cubic titanium difluoride (Fm-3m) was studied in GGA-PBE, where its shear elastic modulus equals 49 GPa and its elastic modulus (E) equals 127 GPa. Within r²SCAN, tetragonal Nb2NiB2H (P4/mbm) is found to have a shear elastic modulus of 129 GPa and an elastic modulus (E) of 332 GPa. stannite Cu2HgSnSe4 (I-42m) was studied in r²SCAN, where its shear elastic modulus equals 22 GPa and its elastic modulus (E) equals 58 GPa. trigonal Tl3LuV2O8 (P-3m1) was studied in r2SCAN+rVV10, where its shear elastic modulus equals 24 GPa and its elastic modulus (E) equals 64 GPa. Within r²SCAN, KNi4Al2As2 (P4/mmm) is found to have a shear elastic modulus of 35 GPa and an elastic modulus (E) of 87 GPa. Within r²SCAN, tetragonal Pd3In2Bi4 (P4/mmm) is found to have a shear elastic modulus of 9 GPa and an elastic modulus (E) of 25 GPa. Sc2RuSi2 (C2/m) was studied in GGA-PBE, where its shear elastic modulus equals 69 GPa and its elastic modulus (E) equals 174 GPa. tetragonal LaCr2Si2C (P4/mmm) was studied in r²SCAN, where its shear elastic modulus equals 102 GPa and its elastic modulus (E) equals 247 GPa. NiB2S2 (P-6m2) (no spin) was studied in GGA-PBE, where its shear elastic modulus equals 93 GPa and its elastic modulus (E) equals 228 GPa. Within r²SCAN, hexagonal LiLuGe (P63mc) is found to have a shear elastic modulus of 62.1 GPa and an elastic modulus (E) of 144 GPa. tetragonal GdRu2P2 (I4/mmm) was studied in r²SCAN, where its shear elastic modulus equals 105 GPa and its elastic modulus (E) equals 258 GPa. tetragonal KBaNb2O6 (P4/mmm) was studied in r²SCAN, where its shear elastic modulus equals 111 GPa and its elastic modulus (E) equals 280 GPa.